First-principles data

Compound; Case; Theory; Remark; Result
amorphous In-Ga-Zn-O (In:Ga:Zn = 1:1:2); "O atom (of a hydroxyl; neighbours In at 2.18 Å (which has 6 O), In at 2.19 Å (6 O); H at 0.970 Å; 0.97 Å from the defect) at interstitial H (charge +1; as a hydroxyl; nearest metals In at 2.7 Å, In at 2.8 Å, Zn at 2.9 Å, Zn at 2.9 Å and Ga at 3.1 Å), broadening of 1 eV, energy axis shifted so the ZnO peak matches experiment"; r2SCAN with half a core hole; "not checked against measurements; a learned potential made the glass"; "X-ray absorption cross-section σ at O K-edge peak 1 of 3 0.92 Mb; σ_abs at O K-edge peak 2 of 3 1.02 Mb; O K-edge absorption cross section at the 3rd of 3 peaks 0.57 Mb"
amorphous InGaZnO4 (cooled at 3 K/ps); O atom (neighbours Ga at 1.83 Å (which has 5 O), In at 2.10 Å (6 O), In at 2.15 Å (5 O)), defect-free, quenched sample 7, 1 eV broadening, energy scale calibrated to ZnO's measured peak; r2SCAN with a full core hole; "not checked against measurements; a learned potential made the glass"; "X-ray absorption cross-section σ at O K-edge peak 1 of 2 0.75 Mb; σ_abs at O K-edge peak 2 of 2 0.90 Mb"
amorphous In-Ga-Zn-O (In:Ga:Zn = 1:4:1); "O atom (neighbours Ga at 1.86 Å (which has 4 O), Ga at 1.96 Å (3 O), In at 2.14 Å (6 O); 2.28 Å from the defect) at an O vacancy (charge 0; the missing O was bonded to 3 Ga; nearest metals Ga at 1.2 Å, Ga at 1.7 Å, Ga at 3.0 Å, Zn at 3.1 Å and Ga at 3.5 Å), broadening of 1 eV, energy axis shifted so the ZnO peak matches experiment"; r2SCAN with half a core hole; "not checked against measurements; a learned potential made the glass"; "X-ray absorption cross-section σ at O K-edge peak 1 of 3 1.31 Mb; σ_abs at O K-edge peak 2 of 3 1.00 Mb; O K-edge absorption cross section at the 3rd of 3 peaks 0.52 Mb"
a-GaZnO (Ga:Zn = 2:1); O atom (neighbours Ga at 1.81 Å (which has 4 O), Ga at 1.83 Å (4 O), Zn at 2.05 Å (5 O)), pristine structure from quench run 2, 1 eV line broadening, absolute energy scale set by the measured peak of ZnO; r2SCAN with a full core hole; "not checked against measurements; a learned potential made the glass"; "X-ray absorption cross-section σ at O K-edge peak 1 of 3 1.01 Mb; σ_abs at O K-edge peak 2 of 3 0.99 Mb; O K-edge absorption cross section at the 3rd of 3 peaks 0.67 Mb"
amorphous In-Ga-Zn-O (In:Ga:Zn = 2:1:1); O atom (neighbours In at 2.15 Å (which has 5 O), In at 2.23 Å (5 O), In at 2.27 Å (6 O), In at 2.27 Å (6 O)), pristine structure from quench run 7, 1 eV line broadening, absolute energy scale set by the measured peak of ZnO; LAK with a full core hole on r2SCAN geometries; "not checked against measurements; a learned potential made the glass"; "X-ray absorption cross-section σ at O K-edge peak 1 of 4 1.06 Mb; σ_abs at O K-edge peak 2 of 4 0.75 Mb; O K-edge absorption cross section at the 3rd of 4 peaks 0.66 Mb; maximum cross-section of the 4th of 4 peaks in the O K-edge absorption spectrum 0.40 Mb"
a-InZnO (In:Zn = 2:1); O atom (neighbours Zn at 1.99 Å (which has 4 O), In at 2.10 Å (5 O), In at 2.15 Å (5 O)), pristine structure from quench run 1, 1 eV line broadening, absolute energy scale set by the measured peak of ZnO; r2SCAN with half a core hole; "not checked against measurements; a learned potential made the glass"; "X-ray absorption cross-section σ at O K-edge peak 1 of 4 0.97 Mb; σ_abs at O K-edge peak 2 of 4 0.85 Mb; O K-edge absorption cross section at the 3rd of 4 peaks 0.74 Mb; maximum cross-section of the 4th of 4 peaks in the O K-edge absorption spectrum 0.45 Mb"
amorphous In-Ga-Zn-O (In:Ga:Zn = 5:1:3); "O atom (neighbours In at 2.05 Å (which has 5 O), Zn at 2.05 Å (4 O), Zn at 2.06 Å (4 O), In at 2.16 Å (5 O); 2.5 Å from the defect) at an O vacancy (charge +2; the missing O was bonded to 2 In and 2 Zn; nearest metals In at 2.3 Å, In at 2.5 Å, Zn at 2.5 Å, Zn at 2.7 Å and Zn at 2.8 Å), broadening of 1 eV, energy axis shifted so the ZnO peak matches experiment"; r2SCAN with half a core hole; "not checked against measurements; a learned potential made the glass; includes a lasting rearrangement of the glass"; "X-ray absorption cross-section σ at O K-edge peak 1 of 3 1.23 Mb; σ_abs at O K-edge peak 2 of 3 0.86 Mb; O K-edge absorption cross section at the 3rd of 3 peaks 0.75 Mb"
amorphous In-Ga-Zn-O (In:Ga:Zn = 2:3:1); O atom (neighbours Ga at 1.90 Å (which has 4 O), Ga at 1.90 Å (4 O), Zn at 2.00 Å (4 O), Zn at 2.15 Å (4 O)), pristine structure from quench run 8, 1 eV line broadening, absolute energy scale set by the measured peak of ZnO; LAK with a full core hole on r2SCAN geometries; "not checked against measurements; a learned potential made the glass"; "X-ray absorption cross-section σ at O K-edge peak 1 of 2 1.30 Mb; σ_abs at O K-edge peak 2 of 2 0.73 Mb"
a-InGaO (In:Ga = 2:1); O atom (neighbours Ga at 1.86 Å (which has 4 O), In at 2.11 Å (5 O), In at 2.29 Å (6 O), In at 2.39 Å (7 O)), pristine structure from quench run 8, 1 eV line broadening, absolute energy scale set by the measured peak of ZnO; r2SCAN with half a core hole; "not checked against measurements; a learned potential made the glass"; "X-ray absorption cross-section σ at O K-edge peak 1 of 3 1.04 Mb; σ_abs at O K-edge peak 2 of 3 0.92 Mb; O K-edge absorption cross section at the 3rd of 3 peaks 0.56 Mb"
amorphous In-Ga-Zn-O (In:Ga:Zn = 2:1:3); O atom (neighbours Zn at 1.92 Å (which has 4 O), In at 2.04 Å (5 O), In at 2.06 Å (6 O)), pristine structure from quench run 1, 1 eV line broadening, absolute energy scale set by the measured peak of ZnO; r2SCAN with half a core hole; "not checked against measurements; a learned potential made the glass"; "X-ray absorption cross-section σ at O K-edge peak 1 of 3 0.71 Mb; σ_abs at O K-edge peak 2 of 3 0.66 Mb; O K-edge absorption cross section at the 3rd of 3 peaks 1.09 Mb"
a-InZnO (In:Zn = 1:2); "O atom (of a hydroxyl; neighbours Zn at 1.96 Å (which has 5 O), Zn at 2.02 Å (4 O), Zn at 2.03 Å (4 O); H at 0.968 Å; 0.97 Å from the defect) at interstitial H (charge +1; as a hydroxyl; nearest metals Zn at 2.5 Å, Zn at 2.6 Å, Zn at 2.6 Å, Zn at 2.7 Å and Zn at 2.9 Å), broadening of 1 eV, energy axis shifted so the ZnO peak matches experiment"; r2SCAN with half a core hole; "not checked against measurements; a learned potential made the glass"; "X-ray absorption cross-section σ at O K-edge peak 1 of 3 1.36 Mb; σ_abs at O K-edge peak 2 of 3 0.81 Mb; O K-edge absorption cross section at the 3rd of 3 peaks 0.68 Mb"
a-InZnO (In:Zn = 1:1); "O atom (neighbours Zn at 1.95 Å (which has 4 O), Zn at 1.96 Å (4 O), In at 2.10 Å (3 O), In at 2.51 Å (5 O); 2.86 Å from the defect) at an O vacancy (charge 0; the missing O was bonded to 1 In and 2 Zn; nearest metals In at 1.2 Å, Zn at 1.8 Å, Zn at 1.8 Å, In at 3.4 Å and Zn at 3.5 Å), broadening of 1 eV, energy axis shifted so the ZnO peak matches experiment"; LAK with a full core hole on r2SCAN geometries; "not checked against measurements; a learned potential made the glass"; "X-ray absorption cross-section σ at O K-edge peak 1 of 5 1.02 Mb; σ_abs at O K-edge peak 2 of 5 0.77 Mb; O K-edge absorption cross section at the 3rd of 5 peaks 0.72 Mb; maximum cross-section of the 4th of 5 peaks in the O K-edge absorption spectrum 0.43 Mb; maximum cross-section of the 5th of 5 peaks in the O K-edge absorption spectrum 0.44 Mb"
amorphous In-Ga-Zn-O (In:Ga:Zn = 2:2:1); O atom (neighbours Ga at 1.97 Å (which has 5 O), In at 2.17 Å (5 O), In at 2.32 Å (5 O), In at 2.33 Å (5 O)), pristine structure from quench run 6, 1 eV line broadening, absolute energy scale set by the measured peak of ZnO; r2SCAN with a full core hole; "not checked against measurements; a learned potential made the glass"; "X-ray absorption cross-section σ at O K-edge peak 1 of 3 1.12 Mb; σ_abs at O K-edge peak 2 of 3 0.79 Mb; O K-edge absorption cross section at the 3rd of 3 peaks 0.81 Mb"
amorphous In-Ga-Zn-O (In:Ga:Zn = 5:1:6); O atom (neighbours Zn at 1.96 Å (which has 5 O), In at 2.09 Å (5 O), In at 2.14 Å (5 O), In at 2.40 Å (6 O)), defect-free, quenched sample 7, rearranged to a lower-energy structure, broadened by 1 eV, energy axis aligned to the experimental ZnO peak; r2SCAN with half a core hole; "not checked against measurements; a learned potential made the glass"; "X-ray absorption cross-section σ at O K-edge peak 1 of 6 0.87 Mb; σ_abs at O K-edge peak 2 of 6 0.77 Mb; O K-edge absorption cross section at the 3rd of 6 peaks 0.92 Mb; maximum cross-section of the 4th of 6 peaks in the O K-edge absorption spectrum 0.79 Mb; maximum cross-section of the 5th of 6 peaks in the O K-edge absorption spectrum 0.57 Mb; maximum cross-section of the 6th of 6 peaks in the O K-edge absorption spectrum 0.43 Mb"
amorphous In-Ga-Zn-O (In:Ga:Zn = 2:1:2); O atom (neighbours Ga at 1.91 Å (which has 5 O), Zn at 1.93 Å (4 O), Zn at 1.97 Å (5 O)), pristine structure from quench run 6, 1 eV line broadening, absolute energy scale set by the measured peak of ZnO; LAK with a full core hole on r2SCAN geometries; "not checked against measurements; a learned potential made the glass"; "X-ray absorption cross-section σ at O K-edge peak 1 of 2 1.01 Mb; σ_abs at O K-edge peak 2 of 2 0.52 Mb"
a-InGaO (In:Ga = 1:2); "O atom (neighbours Ga at 1.80 Å (which has 4 O), Ga at 1.86 Å (5 O), In at 2.33 Å (6 O); 2.6 Å from the defect) at an O vacancy (charge 0; the missing O was bonded to 3 Ga; nearest metals Ga at 1.6 Å, Ga at 2.0 Å, Ga at 2.1 Å, In at 3.3 Å and Ga at 3.4 Å), broadening of 1 eV, energy axis shifted so the ZnO peak matches experiment"; r2SCAN with half a core hole; "not checked against measurements; a learned potential made the glass; includes a lasting rearrangement of the glass"; "X-ray absorption cross-section σ at O K-edge peak 1 of 2 0.97 Mb; σ_abs at O K-edge peak 2 of 2 0.95 Mb"
amorphous Ga-Zn oxide (Ga:Zn = 5:1); "O atom (neighbours Ga at 1.89 Å (which has 4 O), Ga at 1.91 Å (5 O), Ga at 2.05 Å (5 O); 2.55 Å from the defect) at an O vacancy (charge +2; the missing O was bonded to 3 Ga and 1 Zn; nearest metals Ga at 1.9 Å, Ga at 2.3 Å, Zn at 2.5 Å, Ga at 2.8 Å and Ga at 3.0 Å), 1 eV broadening, energy scale calibrated to ZnO's measured peak"; r2SCAN with half a core hole; "not checked against measurements; a learned potential made the glass; includes a lasting rearrangement of the glass"; absorption cross-section at the only O K-edge peak 1.57 Mb
amorphous In-Ga-Zn-O (In:Ga:Zn = 3:2:1); "O atom (of a hydroxyl; neighbours Ga at 2.04 Å (which has 5 O), Zn at 2.19 Å (5 O), In at 2.21 Å (7 O); H at 0.974 Å; 0.97 Å from the defect) at interstitial H (charge +1; as a hydroxyl; nearest metals Zn at 2.3 Å, Ga at 2.4 Å, In at 2.6 Å, Ga at 3.0 Å and In at 3.0 Å), broadening of 1 eV, energy axis shifted so the ZnO peak matches experiment"; r2SCAN with a full core hole; "not checked against measurements; a learned potential made the glass"; "X-ray absorption cross-section σ at O K-edge peak 1 of 3 1.26 Mb; σ_abs at O K-edge peak 2 of 3 0.60 Mb; O K-edge absorption cross section at the 3rd of 3 peaks 0.47 Mb"
amorphous Ga2O3; O atom (neighbours Ga at 1.80 Å (which has 4 O), Ga at 1.96 Å (5 O), Ga at 1.98 Å (5 O)), defect-free, quenched sample 7, rearranged to a lower-energy structure, broadened by 1 eV, energy axis aligned to the experimental ZnO peak; r2SCAN with half a core hole; "not checked against measurements; a learned potential made the glass"; "X-ray absorption cross-section σ at O K-edge peak 1 of 2 1.38 Mb; σ_abs at O K-edge peak 2 of 2 0.80 Mb"
a-GaZnO (Ga:Zn = 1:5); O atom (neighbours Zn at 1.95 Å (which has 4 O), Zn at 2.02 Å (4 O), Zn at 2.02 Å (4 O), Zn at 2.07 Å (4 O)), pristine structure from quench run 1, 1 eV line broadening, absolute energy scale set by the measured peak of ZnO; LAK with a full core hole on r2SCAN geometries; "not checked against measurements; a learned potential made the glass"; "X-ray absorption cross-section σ at O K-edge peak 1 of 3 0.90 Mb; σ_abs at O K-edge peak 2 of 3 1.08 Mb; O K-edge absorption cross section at the 3rd of 3 peaks 0.40 Mb"
a-InGaO (In:Ga = 1:5); O atom (neighbours Ga at 1.84 Å (which has 4 O), Ga at 1.88 Å (6 O), Ga at 1.98 Å (6 O)), defect-free, quenched sample 3, rearranged to a lower-energy structure, broadened by 1 eV, energy axis aligned to the experimental ZnO peak; r2SCAN with a full core hole; "not checked against measurements; a learned potential made the glass"; "X-ray absorption cross-section σ at O K-edge peak 1 of 2 0.96 Mb; σ_abs at O K-edge peak 2 of 2 1.21 Mb"
amorphous In2O3; O atom (neighbours In at 2.08 Å (which has 4 O), In at 2.11 Å (5 O), In at 2.17 Å (6 O)), pristine structure from quench run 7, 1 eV line broadening, absolute energy scale set by the measured peak of ZnO; r2SCAN with half a core hole; "not checked against measurements; a learned potential made the glass"; "X-ray absorption cross-section σ at O K-edge peak 1 of 2 0.91 Mb; σ_abs at O K-edge peak 2 of 2 1.10 Mb"
amorphous In-Ga-Zn-O (In:Ga:Zn = 1:3:2); "O atom (neighbours Ga at 1.82 Å (which has 4 O), Zn at 1.90 Å (4 O), In at 2.18 Å (5 O); 3.05 Å from the defect) at an O vacancy (charge 0; the missing O was bonded to 2 Ga and 1 Zn; nearest metals Ga at 1.7 Å, Ga at 1.7 Å, Zn at 2.8 Å, Ga at 3.2 Å and Ga at 3.3 Å), broadening of 1 eV, energy axis shifted so the ZnO peak matches experiment"; LAK with a full core hole on r2SCAN geometries; "not checked against measurements; a learned potential made the glass"; "X-ray absorption cross-section σ at O K-edge peak 1 of 2 0.88 Mb; σ_abs at O K-edge peak 2 of 2 0.94 Mb"
amorphous In-Ga-Zn-O (In:Ga:Zn = 3:1:2); O atom (neighbours Ga at 1.81 Å (which has 4 O), In at 2.07 Å (6 O), In at 2.14 Å (6 O)), pristine structure from quench run 6, 1 eV line broadening, absolute energy scale set by the measured peak of ZnO; LAK with a full core hole on r2SCAN geometries; "not checked against measurements; a learned potential made the glass"; "X-ray absorption cross-section σ at O K-edge peak 1 of 3 0.81 Mb; σ_abs at O K-edge peak 2 of 3 0.97 Mb; O K-edge absorption cross section at the 3rd of 3 peaks 0.73 Mb"
amorphous In-Ga-Zn-O (In:Ga:Zn = 10:1:1); "O atom (neighbours Ga at 1.88 Å (which has 5 O), Zn at 1.93 Å (4 O), In at 2.13 Å (5 O); 1.88 Å from the defect) at an O vacancy (charge +2; the missing O was bonded to 2 In and 1 Zn; nearest metals Zn at 2.2 Å, In at 2.3 Å, In at 2.9 Å, Ga at 3.0 Å and In at 3.6 Å), broadening of 1 eV, energy axis shifted so the ZnO peak matches experiment"; r2SCAN with a full core hole; "not checked against measurements; a learned potential made the glass"; "X-ray absorption cross-section σ at O K-edge peak 1 of 4 1.24 Mb; σ_abs at O K-edge peak 2 of 4 0.74 Mb; O K-edge absorption cross section at the 3rd of 4 peaks 0.56 Mb; maximum cross-section of the 4th of 4 peaks in the O K-edge absorption spectrum 0.50 Mb"
amorphous In-Ga-Zn-O (In:Ga:Zn = 1:1:4); "O atom (of a hydroxyl; neighbours Ga at 1.87 Å (which has 4 O), Ga at 1.94 Å (5 O); H at 0.990 Å; 0.99 Å from the defect) at interstitial H (charge +1; as a hydroxyl; nearest metals Zn at 2.3 Å, Ga at 2.4 Å, Zn at 2.5 Å, Ga at 2.6 Å and Zn at 3.1 Å), broadening of 1 eV, energy axis shifted so the ZnO peak matches experiment"; r2SCAN with a full core hole; "not checked against measurements; a learned potential made the glass; includes a lasting rearrangement of the glass"; absorption cross-section at the only O K-edge peak 1.29 Mb
amorphous In-Ga-Zn-O (In:Ga:Zn = 4:1:1); "O atom (neighbours In at 2.10 Å (which has 6 O), In at 2.13 Å (6 O), In at 2.18 Å (5 O), In at 2.39 Å (4 O); 3.07 Å from the defect) at an O vacancy (charge 0; the missing O was bonded to 4 In; nearest metals In at 1.9 Å, In at 2.2 Å, In at 2.3 Å, In at 2.7 Å and In at 3.9 Å), broadening of 1 eV, energy axis shifted so the ZnO peak matches experiment"; LAK with a full core hole on r2SCAN geometries; "not checked against measurements; a learned potential made the glass"; "X-ray absorption cross-section σ at O K-edge peak 1 of 2 0.52 Mb; σ_abs at O K-edge peak 2 of 2 1.07 Mb"
a-InGaO (In:Ga = 1:1); O atom (neighbours Ga at 1.85 Å (which has 4 O), Ga at 1.88 Å (4 O), Ga at 1.95 Å (4 O)), pristine structure from quench run 7, 1 eV line broadening, absolute energy scale set by the measured peak of ZnO; r2SCAN with a full core hole; "not checked against measurements; a learned potential made the glass"; "X-ray absorption cross-section σ at O K-edge peak 1 of 3 1.49 Mb; σ_abs at O K-edge peak 2 of 3 0.79 Mb; O K-edge absorption cross section at the 3rd of 3 peaks 0.38 Mb"
a-InGaO (In:Ga = 3:1); "O atom (neighbours In at 2.12 Å (which has 5 O), In at 2.22 Å (6 O), In at 2.26 Å (6 O), In at 2.26 Å (6 O); 2.33 Å from the defect) at an O vacancy (charge +2; the missing O was bonded to 2 In and 1 Ga; nearest metals Ga at 2.3 Å, In at 2.5 Å, In at 2.5 Å, Ga at 2.6 Å and In at 2.9 Å), broadening of 1 eV, energy axis shifted so the ZnO peak matches experiment"; r2SCAN with half a core hole; "not checked against measurements; a learned potential made the glass"; "X-ray absorption cross-section σ at O K-edge peak 1 of 2 1.31 Mb; σ_abs at O K-edge peak 2 of 2 0.99 Mb"
amorphous In-Ga-Zn-O (In:Ga:Zn = 1:3:6); O atom (neighbours Ga at 1.83 Å (which has 4 O), Zn at 1.93 Å (4 O), Zn at 1.93 Å (4 O)), pristine structure from quench run 7, 1 eV line broadening, absolute energy scale set by the measured peak of ZnO; r2SCAN with half a core hole; "not checked against measurements; a learned potential made the glass"; "X-ray absorption cross-section σ at O K-edge peak 1 of 2 0.78 Mb; σ_abs at O K-edge peak 2 of 2 1.36 Mb"
a-InZnO (In:Zn = 5:1); O atom (neighbours Zn at 1.93 Å (which has 5 O), In at 2.10 Å (5 O), In at 2.14 Å (6 O)), pristine structure from quench run 3, 1 eV line broadening, absolute energy scale set by the measured peak of ZnO; LAK with a full core hole on r2SCAN geometries; "not checked against measurements; a learned potential made the glass"; "X-ray absorption cross-section σ at O K-edge peak 1 of 2 0.99 Mb; σ_abs at O K-edge peak 2 of 2 0.53 Mb"
a-GaZnO (Ga:Zn = 1:2); mean spectrum of 8 random O atoms, pristine structure from quench run 3, 1 eV line broadening, absolute energy scale set by the measured peak of ZnO; LAK with a full core hole on r2SCAN geometries; "not checked against measurements; a learned potential made the glass"; absorption cross-section at the only O K-edge peak 1.04 Mb